Relaxed structures from a DFT study of these cases:
- an O vacancy with added 2 H near the interface of SiO2 on the polar faces of GaN
- an O vacancy near the interface of SiO2 on the polar faces of GaN

They can include metastable forms and reference structures, such as a clean host or a free molecule. Learned potentials proposed many of the starting structures, and made any amorphous part.

A periodic cell (Ga79H8N75O72Si33), relaxed in r2SCAN:
267
Lattice="11.4786 0 0 -0.4415 11.4701 0 0.483 -0.349 25.1699" pbc="T T T"
H 4.158 2.655 -0.002
N 8.574 7.102 0.472
N 5.576 8.014 0.619
N 4.62 11.072 0.638
N 9.468 4.141 0.743
N 6.307 4.88 0.698
N 3.228 5.694 0.719
N 0.202 6.481 0.743
N 1.942 0.377 0.803
N 10.783 9.534 0.836
N 10.373 1.14 0.86
N 7.262 1.906 0.889
N 1.063 3.419 0.872
N 7.775 10.326 0.874
N 4.168 2.652 1.014
N 2.409 8.774 1.038
Ga 8.085 5.383 1.338
Ga 5.021 6.227 1.288
Ga 10.347 7.712 1.302
Ga 4.158 9.292 1.299
Ga 6.785 0.09 1.395
Ga 3.748 0.81 1.412
Ga 9.05 2.377 1.45
Ga 11.218 4.735 1.391
Ga 1.95 7.027 1.397
Ga 7.337 8.49 1.356
Ga 1.114 10.02 1.413
Ga 0.633 1.629 1.477
Ga 5.935 3.166 1.494
Ga 2.827 3.943 1.485
Ga 9.522 10.846 1.487
N 11.2 4.698 3.341
N 8.111 5.459 3.283
N 5.037 6.238 3.265
N 10.311 7.744 3.281
N 7.277 8.494 3.296
N 4.222 9.293 3.318
N 6.805 0.106 3.354
N 3.722 0.846 3.374
N 0.634 1.648 3.406
N 9.012 2.403 3.39
N 5.925 3.172 3.417
N 2.824 3.936 3.406
N 1.94 6.96 3.379
N 1.041 10.073 3.383
N 9.468 10.819 3.415
Ga 2.415 8.786 3.89
Ga 1.949 0.354 4.02
Ga 10.347 1.135 4.036
Ga 7.244 1.882 4.013
Ga 4.144 2.641 4.014
Ga 1.049 3.439 4.012
Ga 9.436 4.2 3.983
Ga 6.347 4.977 3.979
Ga 3.285 5.731 3.987
Ga 0.172 6.485 3.973
Ga 8.576 7.228 3.976
Ga 5.493 8.008 3.957
Ga 10.786 9.52 3.996
Ga 7.689 10.295 3.977
Ga 4.61 11.049 4.008
N 1.038 3.436 5.946
N 9.417 4.217 5.93
N 6.349 4.978 5.928
N 3.291 5.731 5.931
N 0.162 6.493 5.933
N 8.553 7.246 5.929
N 5.486 8.011 5.926
N 2.399 8.805 5.901
N 10.78 9.529 5.944
N 7.68 10.299 5.936
N 1.935 0.369 5.965
N 10.332 1.139 5.982
N 7.221 1.896 5.951
N 4.128 2.668 5.965
N 4.595 11.073 5.965
Ga 1.959 7.02 6.513
Ga 6.804 0.108 6.585
Ga 3.697 0.872 6.579
Ga 0.634 1.653 6.599
Ga 8.984 2.427 6.554
Ga 5.904 3.195 6.567
Ga 2.795 3.968 6.571
Ga 11.191 4.703 6.564
Ga 8.095 5.479 6.609
Ga 5.036 6.243 6.604
Ga 10.312 7.765 6.577
Ga 7.236 8.524 6.593
Ga 4.155 9.28 6.576
Ga 1.066 10.05 6.585
Ga 9.455 10.798 6.57
N 1.966 7.024 8.449
N 6.805 0.121 8.54
N 3.676 0.885 8.526
N 8.958 2.436 8.483
N 5.88 3.214 8.515
N 2.749 3.992 8.512
N 11.174 4.694 8.507
N 10.296 7.776 8.524
N 9.468 10.798 8.517
N 0.637 1.653 8.554
N 8.066 5.486 8.576
N 5.029 6.252 8.562
N 7.237 8.539 8.557
N 4.166 9.292 8.558
N 1.052 10.07 8.571
Ga 10.3 1.156 9.044
Ga 0.199 6.503 9.026
Ga 7.198 1.931 9.142
Ga 4.082 2.712 9.069
Ga 4.58 11.11 9.126
Ga 1.94 0.376 9.237
Ga 1.012 3.445 9.212
Ga 9.406 4.202 9.158
Ga 3.25 5.755 9.193
Ga 8.546 7.263 9.219
Ga 5.496 8.01 9.223
Ga 2.374 8.774 9.152
Ga 10.779 9.527 9.222
Ga 7.71 10.323 9.187
Ga 6.297 4.968 9.264
N 10.257 1.176 10.924
N 4.006 2.753 10.948
N 0.251 6.512 10.895
N 7.147 1.949 11.087
N 9.379 4.198 11.102
N 3.253 5.758 11.116
N 2.405 8.786 11.105
N 7.766 10.357 11.133
N 4.555 11.145 11.104
N 0.925 3.428 11.239
N 8.534 7.258 11.192
N 5.511 8.042 11.243
N 1.949 0.397 11.303
N 6.232 4.953 11.281
N 10.806 9.479 11.251
Ga 4.158 9.337 11.493
Ga 11.126 4.842 11.639
Ga 6.819 0.151 11.694
Ga 3.771 1.039 11.734
Ga 0.462 1.572 11.711
Ga 8.939 2.406 11.689
Ga 5.74 3.115 11.725
Ga 10.373 7.592 11.689
Ga 9.558 10.896 11.71
Ga 2.749 3.994 11.806
Ga 8.035 5.444 11.79
Ga 1.923 6.99 11.807
Ga 7.295 8.605 11.895
Ga 1.11 10.018 11.902
Ga 4.926 6.272 11.992
O 10.631 6.064 13.086
O 10.921 0.29 13.234
O 4.899 2.064 13.194
H 2.779 3.944 13.33
H 1.721 6.91 13.316
O 8.907 1.976 13.449
O 6.168 11.258 13.421
O 8.17 5.336 13.586
O 1.393 9.697 13.648
O 7.426 8.917 13.691
O 4.738 6.471 13.814
Si 9.784 0.911 14.282
Si 9.594 5.603 14.267
Si 7.041 10.328 14.396
Si 4.952 2.453 14.789
O 8.429 11.128 14.787
O 6.015 3.693 14.878
Si 2.312 9.522 14.939
O 3.497 10.655 14.852
O 10.129 4.256 14.957
O 3.055 8.091 15.051
Si 3.873 6.698 15.163
O 3.493 2.891 15.33
O 2.796 5.47 15.335
O 9.594 6.834 15.321
O 10.533 1.68 15.495
O 5.463 1.206 15.661
O 0.96 3.479 15.668
O 6.023 10.193 15.668
Si 10.867 3.208 15.933
Si 2.471 4 15.925
Si 4.693 11.099 15.867
O 7.304 5.885 16.048
Si 6.728 4.356 16.178
O 1.423 9.752 16.259
Si 8.457 6.98 16.45
O 4.729 6.786 16.581
O 8.089 8.551 16.638
O 7.874 3.346 16.699
O 10.313 10.028 16.718
O 5.58 4.448 17.328
Si 0.284 9.66 17.371
Si 8.879 9.741 17.423
O 4.131 10.918 17.366
O 10.327 3.392 17.471
O 2.597 4.068 17.515
O 7.91 11.02 17.631
Si 5.191 5.926 17.898
O 9.024 6.528 17.898
Si 8.794 3.244 18.038
O 0.172 8.129 17.951
O 0.652 10.775 18.509
O 8.558 1.851 18.803
O 6.516 6.417 18.755
Si 4.747 0.021 18.861
Si 7.871 0.398 18.938
Si 2.608 4.893 18.887
O 3.958 5.8 18.937
O 9.294 9.32 18.946
O 1.301 5.853 19.014
O 6.279 0.492 19.052
O 3.834 1.344 19.1
O 8.325 4.386 19.101
Si 8.067 5.99 19.089
Si 0.797 7.377 19.249
O 2.116 8.268 19.52
O 3.892 10.26 19.835
Si 1.013 -0.134 20.034
O 2.649 3.722 19.991
O 1.53 1.385 20.249
Si 2.972 2.156 20.218
Si 9.27 10.181 20.326
O 7.956 11.116 20.286
O 10.96 -0.281 20.523
O 8.571 6.616 20.493
O 11.17 7.337 20.47
Si 2.71 9.39 20.51
O 1.513 10.396 20.948
Si 9.744 7.463 21.235
O 9.294 9.006 21.432
O 3.868 2.188 21.566
O 3.13 8.574 21.813
O 5.404 0.178 22.384
Si 4.785 1.606 22.754
O 9.79 6.88 22.785
O 2.366 5.516 23.343
Si 2.48 8.507 23.297
O 5.892 2.637 23.394
O 0.965 7.912 23.437
O 5.4 8.838 23.375
O 5.017 5.305 23.485
O 7.129 6.466 23.549
O 1.156 0.731 23.594
O 9.95 2.271 23.605
O 11.225 4.672 23.634
O 8.639 4.664 23.727
O 2.47 10.094 23.768
Ga 5.435 10.64 23.797
O 9.776 10.581 23.761
O 7.641 -0.287 23.884
O 3.701 1.17 23.939
Ga 6.48 4.319 23.936
Ga 0.794 6.151 23.944
Si 8.741 6.381 23.901
O 7.929 8.614 23.89
H 3.418 7.686 24.017
Ga 10.896 0.772 24.067
Si 10.02 3.772 24.131
Si 3.602 4.937 24.127
Si 6.439 7.882 24.069
Si 2.491 0.115 24.206
H 3.429 3.475 24.168
Si 8.335 10.147 24.275
H 7.723 1.515 25.035
H 1.589 3.044 25.021
H 11.27 9.227 24.981

A periodic cell (Ga79H8N75O72Si33), relaxed in r2SCAN:
267
Lattice="11.4786 0 0 -0.4415 11.4701 0 0.483 -0.349 25.1699" pbc="T T T"
N 2.3 8.864 0.42
N 8.466 7.245 0.521
N 4.581 11.15 0.601
N 9.368 4.22 0.694
N 6.205 4.942 0.684
N 0.132 6.492 0.71
N 5.427 8.065 0.729
N 1.868 0.476 0.844
N 10.704 9.588 0.825
N 7.716 10.397 0.842
N 10.3 1.222 0.902
N 7.18 1.97 0.882
N 1 3.493 0.858
N 3.201 5.788 0.88
N 4.081 2.76 0.965
Ga 7.986 5.464 1.24
Ga 10.262 7.75 1.244
Ga 4.068 9.386 1.226
Ga 3.702 0.918 1.344
Ga 1.859 7.102 1.302
Ga 7.21 8.593 1.347
Ga 1.02 10.111 1.329
Ga 6.747 0.157 1.38
Ga 8.961 2.468 1.431
Ga 11.109 4.764 1.366
Ga 4.99 6.253 1.383
Ga 0.549 1.728 1.504
Ga 5.858 3.242 1.48
Ga 2.742 4.019 1.475
Ga 9.449 10.921 1.495
N 8.041 5.521 3.239
N 10.246 7.797 3.239
N 4.078 9.346 3.224
N 6.741 0.151 3.339
N 3.666 0.917 3.327
N 11.135 4.747 3.324
N 4.98 6.287 3.327
N 1.881 7.082 3.28
N 7.187 8.569 3.292
N 1.014 10.094 3.283
N 0.571 1.701 3.422
N 8.941 2.463 3.383
N 5.856 3.226 3.409
N 2.751 3.998 3.399
N 9.411 10.871 3.417
Ga 0.107 6.546 3.917
Ga 8.499 7.282 3.931
Ga 5.407 8.079 3.928
Ga 2.339 8.845 3.947
Ga 10.732 9.561 3.947
Ga 1.903 0.403 3.968
Ga 10.276 1.196 4.026
Ga 7.174 1.935 3.997
Ga 4.08 2.705 4
Ga 0.984 3.496 4.01
Ga 9.359 4.267 3.957
Ga 6.304 5.023 3.98
Ga 3.207 5.799 3.957
Ga 7.627 10.348 3.975
Ga 4.534 11.108 3.959
N 1.887 0.398 5.921
N 7.164 1.935 5.937
N 0.986 3.478 5.938
N 9.361 4.263 5.91
N 6.297 5.019 5.928
N 3.221 5.781 5.903
N 0.117 6.538 5.887
N 8.498 7.293 5.897
N 5.418 8.071 5.9
N 2.343 8.849 5.905
N 10.74 9.574 5.901
N 7.628 10.344 5.929
N 4.538 11.109 5.923
N 10.277 1.181 5.972
N 4.072 2.709 5.952
Ga 8.928 2.469 6.536
Ga 11.136 4.747 6.536
Ga 1.898 7.055 6.51
Ga 10.261 7.807 6.54
Ga 9.407 10.836 6.548
Ga 6.747 0.149 6.568
Ga 3.645 0.91 6.558
Ga 0.586 1.687 6.571
Ga 5.851 3.233 6.557
Ga 2.744 4.01 6.557
Ga 8.046 5.526 6.591
Ga 4.977 6.29 6.573
Ga 7.182 8.565 6.569
Ga 4.106 9.33 6.578
Ga 1.007 10.099 6.581
N 1.923 7.055 8.437
N 6.758 0.147 8.527
N 3.638 0.91 8.511
N 0.601 1.676 8.527
N 8.914 2.462 8.465
N 5.839 3.235 8.504
N 2.714 4.018 8.499
N 11.134 4.723 8.479
N 4.984 6.282 8.537
N 10.257 7.808 8.493
N 7.193 8.566 8.536
N 9.429 10.819 8.499
N 8.028 5.518 8.556
N 4.122 9.325 8.551
N 1.01 10.101 8.558
Ga 10.262 1.182 9.019
Ga 0.153 6.529 9.002
Ga 7.159 1.955 9.136
Ga 4.045 2.736 9.068
Ga 9.366 4.227 9.132
Ga 2.33 8.804 9.146
Ga 4.541 11.14 9.132
Ga 1.903 0.405 9.233
Ga 0.971 3.468 9.187
Ga 6.26 4.991 9.237
Ga 3.209 5.781 9.178
Ga 8.506 7.292 9.2
Ga 5.456 8.036 9.207
Ga 10.742 9.551 9.211
Ga 7.668 10.349 9.171
N 10.229 1.189 10.897
N 0.221 6.527 10.867
N 3.985 2.763 10.952
N 7.121 1.958 11.086
N 9.352 4.208 11.071
N 3.222 5.771 11.103
N 2.369 8.804 11.095
N 7.735 10.371 11.12
N 4.531 11.155 11.115
N 0.897 3.435 11.21
N 6.214 4.956 11.246
N 8.506 7.274 11.177
N 5.482 8.056 11.227
N 1.926 0.411 11.292
N 10.788 9.491 11.252
Ga 4.124 9.344 11.486
Ga 11.102 4.847 11.604
Ga 6.795 0.163 11.71
Ga 3.745 1.052 11.749
Ga 0.431 1.579 11.705
Ga 8.917 2.419 11.671
Ga 5.717 3.122 11.728
Ga 10.346 7.599 11.671
Ga 9.534 10.911 11.681
Ga 2.715 4.004 11.793
Ga 8.012 5.454 11.766
Ga 1.889 7.004 11.788
Ga 4.916 6.267 11.948
Ga 7.267 8.621 11.89
Ga 1.092 10.039 11.924
O 10.628 6.041 13.057
O 10.958 0.323 13.187
O 4.878 2.024 13.209
H 2.73 3.933 13.316
H 1.67 6.937 13.295
O 8.93 1.981 13.433
O 6.642 -0.164 13.452
O 8.173 5.315 13.556
O 7.4 8.935 13.686
O 1.478 9.775 13.67
O 4.84 6.346 13.774
Si 9.598 5.575 14.238
Si 9.821 0.921 14.254
Si 7.073 10.354 14.408
Si 4.959 2.405 14.813
O 8.5 11.113 14.752
O 6.071 3.608 14.862
O 3.219 8.081 14.855
Si 2.403 9.476 14.94
O 10.117 4.234 14.95
O 3.54 10.645 14.993
Si 3.96 6.661 15.091
O 3.511 2.912 15.323
O 2.824 5.492 15.271
O 9.633 6.816 15.279
O 10.584 1.671 15.466
O 0.975 3.507 15.626
O 6.108 10.235 15.721
O 5.42 1.19 15.768
Si 10.893 3.202 15.916
Si 2.485 4.034 15.885
O 7.386 5.811 16.032
Si 4.741 11.066 16.003
Si 6.789 4.284 16.153
O 1.553 9.477 16.303
Si 8.527 6.922 16.441
O 4.804 6.764 16.512
O 7.912 3.261 16.694
O 8.188 8.5 16.655
O 10.52 9.826 16.857
O 5.63 4.415 17.285
O 10.363 3.349 17.459
O 2.589 4.146 17.466
Si 0.51 9.518 17.508
Si 9.037 9.618 17.485
O 4.255 10.755 17.517
O 8.143 10.953 17.675
Si 5.279 5.91 17.832
O 9.124 6.452 17.87
Si 8.833 3.183 18.036
O 0.516 8.093 18.297
O 0.951 10.707 18.538
O 6.606 6.404 18.675
O 8.594 1.798 18.817
Si 2.75 4.842 18.895
O 4.06 5.8 18.879
Si 8.044 0.292 18.989
O 9.378 9.156 19.008
Si 4.92 -0.259 19.055
O 8.359 4.337 19.08
Si 8.139 5.946 19.06
O 6.456 0.22 19.155
O 1.455 5.748 19.232
O 4.022 1.061 19.341
Si 0.99 7.25 19.603
O 2.917 3.562 19.847
O 4.095 9.959 20.047
Si 1.23 -0.211 20.06
O 2.263 8.02 20.232
O 1.635 1.344 20.252
Si 3.114 2.032 20.266
O 8.193 11.069 20.337
Si 9.449 10.061 20.358
O 8.604 6.583 20.463
O 10.74 11.017 20.495
O 11.235 7.102 20.663
Si 2.903 9.311 20.958
O 1.754 10.445 21.067
Si 9.77 7.33 21.306
O 9.469 8.914 21.478
O 3.871 2.21 21.689
O 5.389 0.121 22.341
Si 3.633 5.251 22.347
O 3.24 8.839 22.499
Si 4.788 1.524 22.82
O 9.667 6.751 22.838
O 5.064 4.846 23.011
O 5.685 8.961 23.423
O 1.09 7.639 23.525
O 9.771 2.257 23.605
O 5.879 2.424 23.607
O 8.372 4.447 23.623
O 11.115 4.581 23.556
O 2.523 5.099 23.586
O 1.111 1.21 23.723
O 7 6.594 23.694
O 7.772 -0.227 23.8
Si 2.238 8.71 23.793
O 8.32 8.668 23.824
O 1.613 10.211 23.846
Ga 5.585 10.713 23.779
O 9.904 10.684 23.813
Ga 6.541 4.202 23.851
Ga 0.875 5.853 23.923
O 3.684 1.012 23.954
Si 9.797 3.799 24.034
H 4.462 6.903 23.977
Si 8.552 7.087 23.956
Ga 10.844 0.925 24.099
Si 5.745 7.569 24.138
Si 8.441 10.201 24.241
Si 2.285 0.284 24.258
H 7.649 1.6 25.026
H 1.507 3.085 25.006
H 3.601 5.339 25.025
H 11.13 9.361 24.979
H 4.65 2.454 25.119

A periodic cell (Ga79H8N75O72Si33, charge +2), relaxed in r2SCAN:
267
Lattice="11.4786 0 0 -0.4415 11.4701 0 0.483 -0.349 25.1699" pbc="T T T"
N 2.348 8.841 0.373
N 8.526 7.131 0.485
N 4.584 11.123 0.6
N 9.444 4.167 0.736
N 3.289 5.782 0.683
N 0.174 6.473 0.713
N 5.554 8.043 0.667
N 1.912 0.49 0.795
N 1.059 3.479 0.83
N 6.326 4.911 0.754
N 10.74 9.566 0.787
N 7.737 10.345 0.821
N 10.326 1.178 0.853
N 7.231 1.92 0.888
N 4.153 2.734 0.922
Ga 4.107 9.33 1.193
Ga 1.922 7.083 1.273
Ga 10.326 7.732 1.26
Ga 1.069 10.1 1.289
Ga 6.765 0.108 1.401
Ga 3.721 0.902 1.377
Ga 2.811 4.022 1.427
Ga 11.198 4.746 1.407
Ga 8.098 5.416 1.389
Ga 5.048 6.253 1.372
Ga 7.324 8.53 1.395
Ga 0.578 1.713 1.48
Ga 9.014 2.408 1.475
Ga 5.912 3.189 1.508
Ga 9.482 10.884 1.476
N 1.935 7.052 3.235
N 10.288 7.773 3.231
N 4.132 9.309 3.184
N 1.058 10.076 3.242
N 6.779 0.119 3.334
N 3.705 0.898 3.321
N 2.805 3.989 3.347
N 11.185 4.725 3.333
N 8.102 5.489 3.304
N 5.03 6.267 3.291
N 7.251 8.531 3.303
N 0.607 1.682 3.39
N 8.985 2.433 3.395
N 5.901 3.198 3.407
N 9.45 10.846 3.389
Ga 0.161 6.527 3.927
Ga 5.453 8.056 3.938
Ga 2.383 8.823 3.928
Ga 10.78 9.545 3.946
Ga 1.933 0.38 3.967
Ga 10.325 1.163 4.041
Ga 7.215 1.903 4.022
Ga 4.116 2.688 4.009
Ga 1.042 3.471 4.006
Ga 9.424 4.226 4.008
Ga 6.339 4.996 4.006
Ga 3.253 5.779 3.954
Ga 8.563 7.261 3.986
Ga 7.675 10.326 3.993
Ga 4.568 11.075 3.962
N 1.918 0.381 5.906
N 7.199 1.915 5.942
N 4.106 2.694 5.942
N 1.028 3.459 5.924
N 9.403 4.239 5.932
N 6.331 5.001 5.931
N 3.26 5.765 5.886
N 0.158 6.521 5.878
N 8.54 7.272 5.92
N 5.456 8.05 5.89
N 2.378 8.83 5.877
N 10.777 9.556 5.888
N 7.665 10.325 5.927
N 4.571 11.088 5.909
N 10.315 1.159 5.969
Ga 1.937 7.04 6.516
Ga 6.779 0.127 6.581
Ga 3.675 0.891 6.561
Ga 0.623 1.671 6.585
Ga 8.966 2.444 6.561
Ga 5.883 3.214 6.576
Ga 2.779 3.995 6.569
Ga 11.182 4.729 6.555
Ga 8.081 5.503 6.619
Ga 5.011 6.273 6.59
Ga 10.307 7.792 6.559
Ga 7.217 8.547 6.589
Ga 4.138 9.31 6.581
Ga 1.044 10.08 6.585
Ga 9.446 10.816 6.564
N 1.95 7.042 8.435
N 6.784 0.133 8.524
N 3.662 0.897 8.501
N 0.629 1.665 8.529
N 8.942 2.447 8.476
N 5.865 3.225 8.508
N 2.739 4.008 8.498
N 11.164 4.711 8.486
N 5.011 6.27 8.539
N 10.288 7.793 8.497
N 7.22 8.552 8.539
N 4.149 9.31 8.54
N 9.458 10.806 8.499
N 8.053 5.501 8.568
N 1.038 10.088 8.551
Ga 10.291 1.168 9.037
Ga 0.183 6.517 9.025
Ga 7.183 1.942 9.147
Ga 4.068 2.723 9.074
Ga 4.563 11.127 9.134
Ga 1.929 0.392 9.243
Ga 0.998 3.456 9.209
Ga 9.395 4.214 9.155
Ga 3.236 5.769 9.192
Ga 8.535 7.279 9.213
Ga 5.48 8.025 9.221
Ga 2.359 8.791 9.155
Ga 10.769 9.538 9.225
Ga 7.696 10.337 9.181
Ga 6.281 4.981 9.261
N 10.248 1.182 10.909
N 0.238 6.518 10.887
N 3.998 2.755 10.95
N 7.136 1.953 11.087
N 9.37 4.202 11.09
N 3.24 5.764 11.107
N 2.393 8.796 11.098
N 7.755 10.364 11.121
N 4.547 11.15 11.104
N 0.914 3.429 11.226
N 8.525 7.264 11.179
N 5.499 8.049 11.23
N 10.801 9.483 11.247
N 1.942 0.403 11.293
N 6.222 4.955 11.267
Ga 4.147 9.343 11.5
Ga 11.117 4.844 11.636
Ga 6.812 0.156 11.705
Ga 0.447 1.57 11.724
Ga 8.932 2.41 11.684
Ga 5.729 3.115 11.735
Ga 10.361 7.592 11.694
Ga 9.55 10.903 11.698
Ga 3.763 1.045 11.754
Ga 2.735 3.998 11.802
Ga 8.025 5.449 11.783
Ga 1.911 6.997 11.803
Ga 7.287 8.611 11.889
Ga 1.103 10.027 11.915
Ga 4.919 6.273 11.98
O 10.622 6.053 13.081
O 10.948 0.315 13.208
O 4.882 2.026 13.204
H 2.767 3.938 13.324
H 1.701 6.92 13.309
O 8.912 1.965 13.44
O 6.186 11.265 13.434
O 8.161 5.33 13.576
O 7.429 8.913 13.681
O 1.419 9.725 13.658
O 4.761 6.445 13.798
Si 9.801 0.91 14.27
Si 9.585 5.586 14.264
Si 7.066 10.326 14.397
Si 4.935 2.404 14.81
O 8.474 11.105 14.766
O 6.012 3.637 14.883
Si 2.333 9.499 14.948
O 3.525 10.619 14.905
O 10.102 4.237 14.964
O 3.067 8.062 15.01
Si 3.885 6.673 15.139
O 3.475 2.867 15.327
O 2.803 5.452 15.298
O 9.599 6.815 15.321
O 10.541 1.665 15.492
O 5.419 1.17 15.727
O 0.944 3.483 15.658
O 6.074 10.193 15.688
Si 10.857 3.195 15.935
Si 2.459 3.992 15.9
Si 4.717 11.047 15.925
O 7.322 5.838 16.059
Si 6.728 4.31 16.176
O 1.461 9.689 16.288
Si 8.471 6.941 16.458
O 4.737 6.764 16.561
O 7.863 3.295 16.707
O 8.116 8.515 16.666
O 10.39 9.923 16.829
O 5.578 4.421 17.323
O 4.202 10.758 17.437
O 10.315 3.352 17.478
O 2.58 4.088 17.489
Si 0.386 9.622 17.458
Si 8.925 9.67 17.476
O 7.976 10.968 17.683
Si 5.204 5.908 17.875
O 9.048 6.494 17.91
Si 8.782 3.204 18.044
O 0.407 8.152 18.172
O 0.773 10.765 18.561
O 6.525 6.4 18.739
O 8.515 1.822 18.829
Si 4.778 -0.163 18.942
Si 2.645 4.868 18.877
O 3.98 5.792 18.928
Si 7.896 0.341 18.974
O 9.303 9.236 19.01
O 3.834 1.155 19.128
O 8.318 4.353 19.109
O 1.344 5.802 19.133
Si 8.067 5.957 19.081
O 6.301 0.345 19.152
Si 0.89 7.317 19.468
O 2.736 3.654 19.933
O 3.931 10.096 19.978
Si 1.08 -0.172 20.082
O 2.19 8.063 20.074
Si 2.998 2.09 20.157
O 1.547 1.366 20.297
O 8.024 11.109 20.339
Si 9.309 10.136 20.361
O 8.534 6.584 20.508
O 11.154 7.244 20.576
O 10.588 11.103 20.56
Si 2.775 9.348 20.846
O 1.582 10.421 21.062
Si 9.705 7.422 21.248
O 3.944 2.166 21.49
O 9.291 8.973 21.487
O 5.263 -0.022 22.35
O 3.16 8.787 22.346
Si 4.715 1.439 22.645
O 9.727 6.858 22.814
H 6.891 1.691 22.99
O 6.137 2.269 23.214
O 4.916 4.417 23.524
O 11.139 4.587 23.544
O 2.35 5.021 23.543
O 1.067 7.688 23.536
O 5.36 8.828 23.463
O 9.694 2.263 23.637
O 6.982 6.416 23.614
O 1.046 1.148 23.683
O 8.561 4.698 23.733
H 4.175 6.808 23.699
Si 2.28 8.713 23.716
O 9.774 10.598 23.748
O 7.639 -0.323 23.765
O 1.762 10.251 23.805
Ga 5.436 10.618 23.817
O 3.644 1.2 23.869
Ga 0.823 5.924 23.934
Si 8.663 6.464 23.928
O 7.915 8.543 23.88
Ga 6.625 4.387 24.021
Ga 10.784 0.841 24.064
Si 9.93 3.763 24.132
Si 3.788 5.426 24.064
Si 6.395 7.879 24.139
Si 2.303 0.33 24.218
Si 8.331 10.12 24.225
H 11.163 9.296 24.937
H 7.742 1.54 25.039
H 1.541 3.111 24.976
H 4.629 2.404 25.079
